Simulation summary

BHF₂/Rh(100) / detailed balance with unit sticking on rev-vdW-DF2 (remark: this method missed its lab check on binding energies; some starts fell apart, so it may be short-lived) / lg(k_des/s⁻¹) at T = 200 °C: 13.8 / lg(k_des/s⁻¹) at T = 300 °C: 13.8 / lg(k_des/s⁻¹) at T = 400 °C: 13.7
cyclo[CH₂CH₂CH₂CHCH] adsorbed on the mixed Al/Cu termination of η2-CuAl(001), axes labelled b < c < a / detailed balance with unit sticking on optB88-vdW//rev-vdW-DF2 (remark: the same calculation in rev-vdW-DF2 missed its lab check on binding energies) / lg(k_des/s⁻¹) at T = 200 °C: 2.9 / lg(k_des/s⁻¹) at T = 300 °C: 5.4 / lg(k_des/s⁻¹) at T = 400 °C: 7.2
cyclo[C(CCH2)CHCHCHCH] adsorbed on Co/Si-terminated CoSi2(110) / detailed balance with unit sticking on r2SCAN+rVV10//rev-vdW-DF2 (remark: the same calculation in rev-vdW-DF2 missed its lab check on binding energies) / lg(k_des/s⁻¹) at T = 200 °C: -15.7 / lg(k_des/s⁻¹) at T = 300 °C: -9.5 / lg(k_des/s⁻¹) at T = 400 °C: -5.1
SiClI₃ on the Mo/Si-terminated (110) surface of tetragonal MoSi₂ / detailed balance with unit sticking on optB88-vdW//rev-vdW-DF2 (remark: the same calculation in rev-vdW-DF2 missed its lab check on binding energies) / lg(k_des/s⁻¹) at T = 200 °C: -15.5 / lg(k_des/s⁻¹) at T = 300 °C: -9.8 / lg(k_des/s⁻¹) at T = 400 °C: -5.9
I2 adsorbed on Al-terminated D023-ZrAl3(110) / detailed balance with unit sticking on optB88-vdW//rev-vdW-DF2 (remark: the same calculation in rev-vdW-DF2 missed its lab check on binding energies; some starts fell apart, so it may be short-lived) / lg(k_des/s⁻¹) at T = 200 °C: -0.9 / lg(k_des/s⁻¹) at T = 300 °C: 1.9 / lg(k_des/s⁻¹) at T = 400 °C: 3.8
fluorine adatom on the (110) face of RuAl with both aluminum and ruthenium in the terminating layer / detailed balance with unit sticking on rev-vdW-DF2 (remark: this method missed its lab check on binding energies) / lg(k_des/s⁻¹) at T = 200 °C: -36.1 / lg(k_des/s⁻¹) at T = 300 °C: -27.3 / lg(k_des/s⁻¹) at T = 400 °C: -21.2
Al(CH3CH(CH2)CH3)2I adsorbed on Al/Cu-terminated θ-CuAl2(101) / detailed balance with unit sticking on rev-vdW-DF2 (remark: this method missed its lab check on binding energies; some starts fell apart, so it may be short-lived) / lg(k_des/s⁻¹) at T = 200 °C: 3.1 / lg(k_des/s⁻¹) at T = 300 °C: 5.7 / lg(k_des/s⁻¹) at T = 400 °C: 7.5